Compound & Symmetry & Theory & Remark & Carrier thermal conductivity LσT at 300 K calculated with PBEsol [W/(m K)] & K/G & Speed of sound (longitudinal) [km s⁻¹] & Transverse acoustic velocity [km s⁻¹] & Debye-averaged speed of sound [km s⁻¹] & Debye temperature [K] & Glass limit of κ$_{lat}$ [W/(m K)] \\
\hline
YSc$_2$In$_3$ & P4/mmm & r2SCAN & metallic, and in good metals electrons carry most of the heat & 18 & 3.10 & 3.98 & 1.89 & 2.13 & 221 & 0.52 \\